{"compound": "Ti2Si3C5", "space_group": "#156", "method": "HSE06", "lowest optical-branch frequency at the BZ center (negative for an imaginary mode) [cm-1]": 80.98}
{"compound": "MgHf2O5", "space_group": "Cmcm", "method": "r2SCAN", "average electron effective mass [m_0]": 0.50}
{"compound": "Zn2CdHg3O6", "space_group": "P1", "method": "PBEsol", "v_t (polycrystal) [km/s]": 1.194, "elastic Debye temperature θ_D [K]": 164.0}
{"compound": "Ag2GaBSSe3", "space_group": "#1", "system": "+2% biaxial strain in the (001) plane", "method": "TASK", "theoretical VBM–CBM gap [eV]": 2.24}
{"compound": "NiAuIn2", "space_group": "#164", "method": "PBEsol", "enthalpy of formation [eV atom⁻¹]": -0.18}
{"compound": "AgGaPH", "space_group": "P3m1", "system": "on the lattice of KGaPH", "method": "PBEsol", "remark": "doubtful", "static ε_r": 38.0}
{"compound": "Ba2AgCuAs2", "space_group": "#187", "method": "r2SCAN", "lowest optical-branch frequency at the BZ center (negative for an imaginary mode) [cm-1]": 68.62}
{"compound": "NbRh5", "space_group": "#65", "system": "+1.2% biaxial strain in the (001) plane", "method": "r²SCAN+SOC", "cell volume per atom [Å3/atom]": 14.4}